{"formula": "OsAl", "sg": "Pm-3m", "case": "Ti migration by the vacancy mechanism, starting from Ti on Os's site and a vacancy of Os, whose lowest pair has Ti moved to Al's site", "xc": "r2SCAN meta-GGA", "remark": "not checked against measurements; the host rearranges differently round the pair and the lone vacancy", "solute–vacancy binding energy (positive = attractive) [eV]": 0.67}